First-principles data

Calculations on a Zn atom (bonded to 4 O; 3.09 Å from the defect) at interstitial H (charge +1; as a hydroxyl; nearest metals Zn at 2.5 Å, Ga at 2.7 Å, In at 2.8 Å, Zn at 2.9 Å and Zn at 3.0 Å) in amorphous InGaZnO4 of low density (5.53 g/cm³) with r²SCAN (remark: such values missed their lab check; a learned potential made the glass; the sign means little, as η is near 1) yield a ⁶⁷Zn quadrupole coupling constant (C_Q) of 18.5 MHz and a ηQ of 0.91.
With r²SCAN, we obtain for a Zn atom (bonded to 5 O at 1.95 to 2.38 Å) in amorphous oxide with a metal composition of In:Ga:Zn = 1:1:4 (quenched structure 3, no defects) (remark: such values missed their lab check; a learned potential made the glass) a ⁶⁷Zn quadrupole coupling constant (C_Q) of 22.3 MHz and a ηQ of 0.71.
With HSE06 on r2SCAN geometries, we obtain for a Zn atom (neighbours O at 1.88, 1.99 and 2.03 Å; H at 1.63 Å; nearest metal Zn at 2.65 Å; 1.63 Å from the defect) at an O vacancy holding one H (charge +1; as H on metal; the missing O was bonded to 4 Zn; nearest metals Zn at 1.7 Å, Zn at 2.1 Å, Zn at 2.7 Å, Zn at 2.7 Å and Ga at 3.2 Å) in Ga-Zn-O in the amorphous phase (Ga:Zn at. ratio 1:5) (remark: such values missed their lab check; a learned potential made the glass) a ⁶⁷Zn quadrupole coupling constant (C_Q) of -18.2 MHz and a ηQ of 0.12.
With HSE06 on r2SCAN geometries, we obtain for a Zn atom (bonded to 4 O; 3.19 Å from the defect) at interstitial H (charge -1; as H on metal; nearest metals Zn at 1.7 Å, Zn at 1.7 Å, Zn at 2.6 Å, In at 3.0 Å and Zn at 3.1 Å) in In-Zn-O in the amorphous phase (In:Zn at. ratio 1:3) (remark: such values missed their lab check; a learned potential made the glass; usually not the lowest form at this charge; includes a lasting rearrangement of the glass) a ⁶⁷Zn quadrupole coupling constant (C_Q) of -15.8 MHz.
With LAK on r2SCAN geometries, we obtain for a Zn atom (bonded to 5 O; 2.59 Å from the defect) at an O vacancy holding one H (charge -1; as H on metal; the missing O was bonded to 3 In and 1 Zn; nearest metals In at 1.9 Å, In at 2.2 Å, In at 2.2 Å, In at 2.4 Å and Zn at 2.9 Å) in amorphous oxide with a metal composition of In:Ga:Zn = 4:2:3 (remark: such values missed their lab check; a learned potential made the glass; it may ionize in a larger cell; metals trap two of the electrons, and in HSE06 such forms are almost never as stable as charge +1) a ⁶⁷Zn quadrupole coupling constant (C_Q) of 14.4 MHz.
With r2SCAN with semicore states, we obtain for a Zn atom (bonded to 4 O at 1.96 to 2.00 Å) (the 2nd highest in coupling of 3 such) in In-Zn-O in the amorphous phase (In:Zn at. ratio 1:2) (quenched structure 1, no defects) (remark: such values missed their lab check; a learned potential made the glass) a ⁶⁷Zn quadrupole coupling constant (C_Q) of 17.4 MHz.
Calculations on a Zn atom (bonded to 4 O; 3.97 Å from the defect) at interstitial H (charge -1; as H on metal; nearest metals Zn at 1.6 Å, In at 1.8 Å, In at 3.0 Å, Ga at 3.2 Å and In at 3.2 Å) in amorphous oxide with a metal composition of In:Ga:Zn = 4:1:1 with HSE06 on r2SCAN geometries (remark: such values missed their lab check; a learned potential made the glass; usually not the lowest form at this charge) yield a ⁶⁷Zn quadrupole coupling constant (C_Q) of -16.4 MHz.
With LAK on r2SCAN geometries, we obtain for a Zn atom (bonded to 4 O; 3.91 Å from the defect) at an O vacancy (charge +2; the missing O was bonded to 4 Zn; nearest metals Zn at 2.1 Å, Zn at 2.5 Å, Zn at 2.6 Å, Zn at 2.7 Å and Zn at 3.7 Å) in In-Zn-O in the amorphous phase (In:Zn at. ratio 1:5) (remark: such values missed their lab check; a learned potential made the glass; includes a lasting rearrangement of the glass) a ⁶⁷Zn quadrupole coupling constant (C_Q) of -20.3 MHz.
With HSE06 on r2SCAN geometries, we obtain for a Zn atom (bonded to 4 O at 1.92 to 2.03 Å) in amorphous oxide with a metal composition of In:Ga:Zn = 1:3:2 (quenched structure 2, no defects) (remark: such values missed their lab check; a learned potential made the glass) a ⁶⁷Zn quadrupole coupling constant (C_Q) of 24.7 MHz.
Calculations on a Zn atom (bonded to 4 O; 3.28 Å from the defect) at an O vacancy holding one H (charge +1; as H on metal; the missing O was bonded to 1 Ga and 3 Zn; nearest metals Zn at 1.8 Å, Zn at 1.9 Å, Zn at 2.3 Å, Ga at 2.8 Å and Zn at 3.3 Å) in amorphous oxide with a metal composition of In:Ga:Zn = 1:3:6 with LAK on r2SCAN geometries (remark: such values missed their lab check; a learned potential made the glass) yield a ⁶⁷Zn quadrupole coupling constant (C_Q) of -16.0 MHz.
Calculations on a Zn atom (bonded to 5 O; 2.45 Å from the defect) at interstitial H (charge -1; as a hydroxyl; nearest metals Zn at 2.3 Å, Zn at 2.5 Å, Zn at 2.6 Å, In at 2.9 Å and Zn at 2.9 Å) in amorphous oxide with a metal composition of In:Ga:Zn = 1:1:2 with r²SCAN (remark: such values missed their lab check; a learned potential made the glass; it may ionize in a larger cell; metals trap two of the electrons, and in HSE06 such forms are almost never as stable as charge +1; includes a lasting rearrangement of the glass) yield a ⁶⁷Zn quadrupole coupling constant (C_Q) of -11.8 MHz and a ηQ of 0.40.
Calculations on a Zn atom (bonded to 6 O at 2.07 to 2.43 Å) in amorphous In-Ga-Zn oxide (In:Ga:Zn = 3:1:2) (defect-free, quenched sample 6) with HSE06 on r2SCAN geometries (remark: such values missed their lab check; a learned potential made the glass) yield a ⁶⁷Zn quadrupole coupling constant (C_Q) of 15.8 MHz.
Calculations on a Zn atom (bonded to 4 O; 3.61 Å from the defect) at interstitial H (charge +1; as a hydroxyl; nearest metals Zn at 2.6 Å, Ga at 2.7 Å, Zn at 2.8 Å, Zn at 2.8 Å and In at 2.9 Å) in amorphous oxide with a metal composition of In:Ga:Zn = 5:1:6 with LAK on r2SCAN geometries (remark: such values missed their lab check; a learned potential made the glass) yield a ⁶⁷Zn quadrupole coupling constant (C_Q) of -17.1 MHz.
Calculations on a Zn atom (bonded to 3 O; to 4 O without the defect; 2.99 Å from the defect) at interstitial H (charge +1; as a hydroxyl; nearest metals Zn at 2.3 Å, Ga at 2.4 Å, Zn at 2.9 Å, Zn at 3.0 Å and In at 3.0 Å) in amorphous oxide with a metal composition of In:Ga:Zn = 2:1:1 with r²SCAN (remark: such values missed their lab check; a learned potential made the glass; the structure isn't a minimum in HSE06) yield a ⁶⁷Zn quadrupole coupling constant (C_Q) of 40.1 MHz and a ηQ of 0.46.
With LAK on r2SCAN geometries, we obtain for a Zn atom (bonded to 4 O at 1.93 to 2.04 Å) (the lower in coupling of 2 such) in amorphous In-Ga-Zn oxide (In:Ga:Zn = 5:1:3) (defect-free, quenched sample 3) (remark: such values missed their lab check; a learned potential made the glass) a ⁶⁷Zn quadrupole coupling constant (C_Q) of -12.4 MHz.
With HSE06 on r2SCAN geometries, we obtain for a Zn atom (bonded to 5 O at 1.88 to 2.29 Å) in Ga-Zn-O in the amorphous phase (Ga:Zn at. ratio 2:1) (quenched structure 1, no defects) (remark: such values missed their lab check; a learned potential made the glass) a ⁶⁷Zn quadrupole coupling constant (C_Q) of -34.2 MHz.